DFT results

Calculations on the band of the O-H stretch of weakly hydrogen-bonded OH bonded to Si (the higher in wavenumber of 2 such; 2 modes per cell) at the reacting site before the step O-H* + Hf(NEt2)4 → O-Hf(NEt2)3* + HNEt2 on Q³ α-cristobalite SiO2(101) surface (4.9 SiOH nm⁻²) (slab model with a cell area of 1.6 nm²) with GGA-PBEsol yield an average interatomic distance in the bonds that stretch of 0.979 Å.